Computed values

We ran LDA on a gold atom occupying an iridium lattice site (AuIr) in intermetallic Hf₃Ir₂CuAl₃ (P31m, No. 157) (sublattice concentration 1/6) (remark: doubtful: it includes the strain energy of another functional's geometry) and found that its substitution energy is 0.90 eV. We ran r²SCAN+rVV10+SOC on an aluminum atom occupying a gallium lattice site (AlGa) in intermetallic LaY₃Ga₄ (P4/mmm, No. 123) (sublattice concentration 1/16) and found that its substitution energy is 0.49 eV. When neutral interstitial manganese (Mnᵢ) in intermetallic MnAu₅Cu (P4/mmm, No. 123) (28-atom supercell, referenced to the pure elements) is calculated with vdW-DF-cx (remark: doubtful: it includes the strain energy of another functional's geometry), the E_f is -0.39 eV. We ran HSE06 on Ga₃AlP₃Sb (R3m, No. 160) and found that its computed band gap Eg is 0.50 eV. We ran LDA on an oxygen atom occupying a nitrogen lattice site (ON) (site 4 of 5) in Hf₈CN₅ (P1, No. 1) (sublattice concentration 1/10) and found that its density of states within about 0.4 eV of the Fermi energy is 0.456 states/eV per atom. We ran r²SCAN on a neutral carbon interstitial (Cᵢ) in Ba₃Rh₂BiO₉ (barium rhodium bismuth oxide) (P3̄m1, No. 164) (30-atom simulation cell) and found that its computed largest Eg near the Fermi energy is 0.394 eV and its computed HOMO-LUMO energy gap ΔEHL is 0.000 eV. We ran HISS on the (001) surface of RuIr (Pmma) (4.7 Å film) and found that its computed band gap Eg is 0.00 eV. We ran r²SCAN on the (101̄0) surface plane of intermetallic Pd₂NiAu (R3̄m, No. 166) (5.6 Å thick film) and found that its density of states within about 0.2 eV of the Fermi energy is 0.665 states/eV per atom, its spin polarization ratio near the Fermi energy is -52.45 % and its largest local spin magnetic moment μ_spin is 1.269 μ_B. We ran GGA-PBEsol on RuP (C2/m) and found that its incompressibility is 225 GPa. We ran LDA on cobalt distannide (I4/mcm, No. 140) and found that its density of states within about 0.4 eV of the Fermi energy is 0.609 states/eV per atom. When an indium atom occupying a gallium lattice site (InGa) (6-fold site) in gallium oxide (P6₃/mmc, No. 194) (sublattice concentration 1/16) is calculated with HSE06, the computed largest Eg near the Fermi energy is 3.808 eV and the computed HOMO-LUMO energy gap ΔEHL is 3.808 eV. In the lab, undoped Ga2O3 (β, monoclinic) shows a band gap of 4.6 eV (direct, approximate). When neutral phosphorus on the platinum site (PPt) (site 3 of 3) in Pt₈In₂P (platinum indium phosphide) (P4/mmm, No. 123) (33-atom simulation cell) is calculated with r²SCAN (remark: doubtful: the result may have an error that comes from the set-up or the analysis), the mean radial displacement of the defect's first coordination shell (positive outward) is 0.152 angstrom. When the (11-20) surface of Y4PtZn2Al (R-3m) (5.0 Å film) is calculated with GGA-PBEsol, the work function is 3.23 eV. When a gallium atom occupying an aluminum lattice site (GaAl) (next to 9 Al and 3 Cr) in intermetallic Cr₅Al₈ (R3m, No. 160) (sublattice concentration 1/16) is calculated with optPBE-vdW (remark: doubtful: it includes the strain energy of another functional's geometry), the substitution energy is 0.42 eV. We ran r²SCAN0 on Fe substituting for Zn (next to 4 Se) in HgZn2Se2Te (P3m1) (1 in 8) and found that its computed HOMO-LUMO energy gap ΔEHL is 1.753 eV, its net spin magnetic moment per cell is 4 μ_B and its largest local spin magnetic moment μ_spin is 3.630 μ_B. When neutral uranium on the nickel site (UNi) in intermetallic UNi₄Al (F4̄3m, No. 216) (24-atom simulation cell) is calculated with HSE06, the density of states within about 0.4 eV of the Fermi energy is 0.640 states/eV per atom. When a neutral magnesium vacancy (VMg) in Sr₂Mg₂SiGe (P4mm, No. 99) (24-atom supercell, referenced to the pure elements) is calculated with r²SCAN, the E_f is 2.00 eV. We ran r²SCAN on a silicon atom occupying a phosphorus lattice site (SiP) (site 2 of 2) in Cu₃P₂O₈ (R3, No. 146) (sublattice concentration 1/4) (remark: not the ground state) and found that its net spin magnetic moment per cell is 5 μ_B and its largest local spin magnetic moment μ_spin is 0.673 μ_B. When an aluminum atom occupying a zinc lattice site (AlZn) (4-fold site) in intermetallic Sr₃Cu₃Zn₈ (Immm, No. 71) (6.25% Al-doped) is calculated with HISS, the density of states within about 0.4 eV of the Fermi energy is 0.347 states/eV per atom. We ran r²SCAN+rVV10 on wolframite-type GaTaO4 (P2/c) and found that its mean atomic volume is 10.5 Å^3/atom. We ran N12 on the (110) surface of Ta4WMo (P4/mmm) (9.1 Å film) and found that its density of states within about 0.2 eV of the Fermi energy is 0.904 states/eV per atom. We ran r²SCAN on a film with its surfaces parallel to the (010) planes of Hf₂S₃ (hafnium sulfide) (film thickness ~11 Å) and found that its work function is 3.93 eV. We ran HSE06 on the (010) surface plane of Cd₃HgS₃Se (Cm, No. 8) (4.2 Å thick film) and found that its computed band gap Eg is 2.96 eV. We ran r²SCAN+rVV10 on a neutral niobium vacancy (VNb) in SrNbO₃ (strontium niobium oxide) (R3̄c, No. 167) (40-atom supercell, referenced to the pure elements) (remark: doubtful: it includes the strain energy of another functional's geometry) and found that its E_f is 2.00 eV.